Calculated properties

1. Ca2LaTaO6 (Pmm2), at 2 GPa: PBEsol (remark: doubtful) hole mass (harmonic mean over directions) 3.128 m_e
2. CdPO3 (R3, #146), +2.4% uniaxial strain along [0001]: PBEsol (remark: doubtful) hole mass (harmonic mean over directions) 5.483 m_e
3. geikielite (magnesium titanate) (R-3, #148): rev-vdW-DF2 (remark: doubtful) hole mass (harmonic mean over directions) 2.333 m_e
4. PbZrO3 (Pnma), +3% uniaxial strain along [010], other dimensions held: PBE (remark: doubtful) hole mass (harmonic mean over directions) 0.810 m_e